Computed values

Task: estimate the AFQMC result for carbon dioxide in Pna21.
Answer: cohesive energy 5.277 eV atom⁻¹

Task: estimate the AFQMC result for BS in Fmm2.
Answer: cohesive energy 5.011 eV atom⁻¹

Task: estimate the AFQMC result for K3HF2 in P-3m1.
Answer: cohesive energy 3.154 eV atom⁻¹

Task: estimate the AFQMC result for K2GeH6 in Fm-3m.
Answer: cohesive energy 2.252 eV atom⁻¹